Calculated properties

Nb8Au3N4 (R3m), (0001) surface, slab: large
functional: learned potential, on a structure that it relaxed and DFT didn't
CO adsorption energy from a machine learning potential (structure relaxed with that potential, not DFT): -0.51 eV

monoclinic thulium aluminum oxide Tm3AlO6 (P2_1/c, No. 14)
functional: r²SCAN
ΔHf: -3.75 eV per atom

cubic Ba2HfSiO6 (Fm-3m, No. 225)
functional: r²SCAN
magnetization M: 0.00 μB per atom

KSc2B2O2 (R-3m)
functional: r2SCAN+rVV10
shear modulus of elasticity: 104 GPa
modulus of elasticity: 249 GPa

monoclinic nickel palladium silicide NiPd3Si4 (P2_1/m, No. 11), (011)-oriented surface, spin polarisation off
functional: r²SCAN
work function φ: 4.66 eV

rhombohedral lead vanadium oxide PbV2O7 (R-3c, No. 167)
functional: r2SCAN+U
magnetization M: 0.00 μB per atom

cubic rubidium potassium bismuth selenide RbK2BiSe3 (P2_13, No. 198), (110)-oriented surface
functional: r2SCAN+rVV10
γ_surf: 0.34 J/m2

hexagonal yttrium cobalt ruthenium boride Y2Co3Ru3B4 (P6/mmm, No. 191)
functional: r²SCAN
ΔHf: -0.41 eV per atom

rhombohedral magnesium manganese oxide Mg13Mn14O42 (R-3, No. 148)
functional: r2SCAN+U
shear modulus of elasticity: 87 GPa
modulus of elasticity: 222 GPa

triclinic chromium titanium oxide CrTi23O48 (P1, No. 1)
functional: r²SCAN
remark: the magnetic order is undecided
magnetization M: 0.03 μB per atom

tetragonal Sc7GeN7 (P4/mmm, No. 123), (001)-oriented surface
functional: r²SCAN
γ_surf: 0.01 J/m2

monoclinic Hf2B2O7 (P2_1/m, No. 11)
functional: HSE06, of the electrons alone, at long wavelengths
birefringence: 0.069
n: 1.920